Calculated properties

compound; symmetry; case; method; remark; result
Y5ScAs3Te3; Cm; -; DFT (r2SCAN); -; "density of states within about 0.4 eV of the Fermi level 0.391 states/eV per atom; energy of mixing from Sc2AsTe and Y2AsTe in the R-3m structure 8.278 meV/atom"
RhAgP₂O₈; #2; neutral native phosphorus interstitial (Pᵢ), 36-atom cell; hybrid DFT (HSE06); -; "density of states within about 0.4 eV of the Fermi level 0.086 states/eV per atom; spin polarisation near the Fermi level -76.95 %; net spin moment of the cell 1 μB; largest spin moment on one atom 0.545 μB"
Au5AgGa; P4/mmm; neutral Ga-on-Ag antisite, 28-atom cell; DFT (PBEsol); -; density of states within about 0.4 eV of the Fermi level 0.317 states/eV per atom
ordered Hf₀.₅Ti₀.₅Rh₃; #123; -; HISS; -; density of states within about 0.4 eV of the Fermi level 0.510 states/eV per atom
Pt₅Sn₂; #123; palladium-on-platinum substitution (Pd_Pt) (12-fold site), 1 in 20; GAM; -; density of states within about 0.4 eV of the Fermi level 0.289 states/eV per atom
Ti3VAl2C2; P-3m1; Ta substituting for Ti (site 3 of 3), 16.7% Ta; mBEEF; -; density of states within about 0.4 eV of the Fermi level 0.403 states/eV per atom
V₂GaC; #194; yttrium-on-vanadium substitution (Y_V), 6.25% Y; DFT (PBEsol); -; density of states within about 0.4 eV of the Fermi level 0.553 states/eV per atom
ZrV₇C₄S₄; #12; close pair; OFR2; -; density of states within about 0.4 eV of the Fermi level 0.676 states/eV per atom
Y₂Ir₄RhB₄; #69; carbon-on-boron substitution (C_B), 8.33% C; hybrid DFT (HSE06); doubtful: the average over energy may be far from the value at the Fermi level itself, and can even change the other way; density of states within about 0.4 eV of the Fermi level 0.232 states/eV per atom
Sc₄AsTe₄; #12; neutral scandium vacancy (V_Sc) (next to 2 As and 4 Te), 27-atom cell; hybrid DFT (HSE06); -; density of states within about 0.4 eV of the Fermi level 0.038 states/eV per atom
tetragonal yttrium dicarbide; #139; molybdenum-on-yttrium substitution (Mo_Y), 1 in 16; DFT (PBEsol); -; density of states within about 0.4 eV of the Fermi level 0.257 states/eV per atom
Ba₂Mg₁₇; #166; potassium-on-barium substitution (K_Ba), 1 in 4; DFT (LDA); -; density of states within about 0.4 eV of the Fermi level 0.524 states/eV per atom